DFT results

CaAuCd in Pnma / DFT-r2SCAN / magnetization M 0.00 μB/atom
InTe3 in Cmcm / rev-vdW-DF2 / magnetization M 0.00 μB/atom
KAu2Cd4 in P42/mnm / DFT-r2SCAN / magnetization M 0.00 μB/atom
CuGaTeS in Cc / DFT-HSE06 / magnetization M 0.00 μB/atom